clean Ru(0001), reaction Ru(EtCp)2 → C14H17Ru* + H* (by C-H scission; Ru(EtCp)2 = bis(ethylcyclopentadienyl)ruthenium) at a full inhibitor layer of acetone (bound by acetone → C3H5O* + ½ H2; 4.4 per nm²), less one molecule per cell,, 1.57 nm² cell, gas at 10 Pa / transition-state theory on rev-vdW-DF2//r2SCAN+rVV10 (remark: not checked against measurements; an unconfirmed saddle; the inhibitors move aside, over an unknown barrier; with estimated vibrations) / activation energy for reaction out of the adsorbed state from the Arrhenius equation at 250 °C: 0.56 eV / log k (base 10, k in s⁻¹) for the surface reaction from the adsorbed state at 250 °C: 7.4 / log10(k_rev/s⁻¹) at 250 °C: 8.6 / log10 of the reactive sticking probability at 250 °C: -2.3
a-Si₃N₄ with 4.3 NH₂/nm² and 4.3 NH/nm², reaction N-H* + Mn(iPr-amd)2 → N-Mn(iPr-amd)* + HiPr-amd (Mn(iPr-amd)2 = bis(N,N'-diisopropylacetamidinato)manganese), 2.33 nm² cell, gas at 10 Pa / transition-state theory on HSE06-D3(BJ)//r2SCAN+rVV10 (remark: r2SCAN+rVV10 missed its lab check on sticking probabilities; a higher saddle may lie on the way; its edge-sharing tetrahedra may be unusually reactive; one patch of a glass that a learned potential made; the adsorbed molecule has a nearly broken bond; the slab has a lower form) / activation energy for reaction out of the adsorbed state from the Arrhenius equation at 250 °C: 0.11 eV / log k (base 10, k in s⁻¹) for the surface reaction from the adsorbed state at 250 °C: 11.9